Simulation summary

## Nb6TaP7 in P-6m2, no. 187
PBE results
unit cell dimension a: 3.323 Å
length of lattice vector c: 23.41 Å

## PbGe2C in P-6m2, no. 187, (11-20) face, 5.9 Å film
PBE results
near-Fermi-level density of states (DOS, window half-width ≈ 0.2 eV): 0.381 states/eV per atom